DFT results

| formula | space group | case | functional | remark | result |
|---|---|---|---|---|---|
| F/a-Al2O3 at 7.2 F atoms nm⁻² | - | C atom (bonded to 2 H, C and Ga, and to Al of the surface) of intact adsorbed GaEt3, coverage = 0.90/nm2 | PBEsol ΔSCF on r2SCAN+rVV10 geometries | its lab check passed, but had no case like this; one small patch, and a learned potential made the glass; the surface is metastable, as it has a lower form; a bond of the surface opens | binding energy E_b of the carbon 1s level with respect to the vacuum level of the surface without adsorbates (calibrated to one measured line) 290.70 eV |
| otherwise clean Si(001)-2×1 with an in-plane strain of +1.5% | - | reaction SiH2Cl* → SiHCl* + H* (decomposition of an adsorbed fragment; the group's H moves to a surface Si atom that is two bonds from its site) at the two atoms of one dimer (Si-SiH2Cl and Si-Cl), slab model with a 2.44 nm² lateral cell | r2SCAN+rVV10 | a bare dimer is flat rather than buckled in some state; a ligand bridges two atoms, which the equation doesn't show; a state may be no true minimum; its electronic state is in doubt; on this stretched face a flat dimer may be lower; the reference surface relaxed to a lower form | change in zero-point energy on reaction -0.04 eV |
| aqueous cleavage of the Si-O bond of Si-OH at a corner of the cube Si8O12, whose other corners bear H (a cluster model of SiO2) by OH⁻ | - | associative pathway, 3 additional explicit waters, etchant concentration 1 mol/L | LC-ωPBE-D3(BJ)/SMD//B3LYP-D4 | this method missed its lab check; the change with temperature is unreliable | lg(k/s⁻¹) per bond from Eyring theory at 80 °C and c(etchant) = 1 mol/L 2.7 |
| rutile SnO2 | P42/mnm | Ca on Sn's site, net spin 2 μB at charge 0 and 1 μB at charge -1 | DD-r2SCAN | such values missed their lab check | vertical emission energy for radiative capture of an electron by the defect in charge state 0 1.06 eV; vertical photoionization energy for electron emission from charge state -1 3.65 eV; vertical emission energy for radiative hole capture at charge state -1 0.34 eV; vertical optical transition energy for hole ionization at q = 0 2.93 eV |
| AlAs (F-43m) with S on 1.56% of the As sites (3.4×10²⁰ cm⁻³) | - | periodic array of neutral dopants, at the undoped r2SCAN lattice, no spin-orbit coupling | r2SCAN | not checked against measurements | M_rms·V_cell for dopant scattering of electrons (q = 1.11 Å⁻¹, states 0.00 eV from E_c) 53 eV Å³ |
| (111)-oriented bixbyite In2O3 with a bare surface | - | surface In atom (bonded to 5 O, and to F of the adsorbate; 1.2 Å below the adsorbate-free surface's top heavy atom; one of 2 alike) beside reacted WF6 (split into F5W (on In and O) and F (on In)), coverage = 0.56/nm2 | PBEsol ΔSCF on r2SCAN+rVV10 geometries | its lab check passed, but had no case like this; its calibration, in a metal, may not carry over; other products may be lower | binding energy E_b of the indium 3d5/2 level with respect to the vacuum level of the surface without adsorbates (calibrated to one measured line) 449.51 eV |
| the aqueous reaction H2O2 + Y(OH)2(OHf(OH)3)(H2O) → Hf(OH)3(OOH) + Y(OH)3(H2O) | - | undissociated molecules at 1 mol/L in pure water, no explicit solvent | PBE0-D3(BJ)/SMD//B3LYP-D4 | checked against only a few measurements | reaction free energy at 25 °C 16.3 kJ mol⁻¹ |
| Pt(CH2)(CH3)(cod) adsorbed on Pt(111) | - | cod: 1,5-cyclooctadiene | RPBE//rev-vdW-DF2 | the same calculation in rev-vdW-DF2 missed its lab check; an adsorbate's ring lies on the surface, and has nearly left its metal | formation energy E_f with respect to solid platinum and gaseous CH4 and H2 12.04 eV |
| clean Ir(111) | - | band of the antisymmetric Si-F stretch of F bonded to Si (the lower in wavenumber of 2 such; one mode per cell) at the reacting site before the step F* + SiF3* → SiF4 (earlier: SiF4 dissociates at its bond to F), computational cell 1.0 nm² in area | PBEsol | - | mean bond distance of the stretching bonds 1.602 Å |
| In_i point defect near the interface of a-Al2O3 on a-InGa3Zn2O8 | - | 1.7 Å into the amorphous InGa3Zn2O8 from interface 1, bonded to 5 O at charge +3, bonded to 3 O + 1 Zn at charge +1, Fermi level at the VBM of amorphous InGa3Zn2O8, against tetragonal In | HSE06 | one site in one model; includes a wider rearrangement of the stack; not converged with the cell's size; a hybrid's energy for a metal is a doubtful reference; not checked against measurements | defect formation energy in charge state +3 -7.31 eV; defect formation energy in charge state +1 -1.66 eV |
| amorphous In-Ga-Zn oxide (In:Ga:Zn = 2:1:3) | - | Zn atom (bonded to 4 O; 3.66 Å from the defect) at an O vacancy with two H 3.6 and 3.9 Å away (charge +2; as one H on metal and a hydroxyl; the missing O was bonded to 1 In and 3 Zn; the metals nearest to the vacant site are Zn at 1.7 Å, Zn at 2.2 Å, Zn at 2.2 Å, In at 2.5 Å and Zn at 3.0 Å) | HSE06 on r2SCAN geometries | such values missed their lab check; a learned potential made the glass | ⁶⁷Zn NQCC (C_Q) 29.8 MHz |
| cubic Sc2O3 | Ia-3 | F on O's site, net spin 0 μB at charge +1 and 1 μB at charge 0 | HSE06 | - | transition level ε(+/0) measured from the VBM 5.28 eV; donor ionization energy (+/0) 0.43 eV |